DFT results

crystal; space group; functional; magnetic moment [Bohr magnetons per atom]
Ti2MnOs; No. 225; GGA-PBE; 0.14
Co4CuAg3; No. 187; WC; 0.82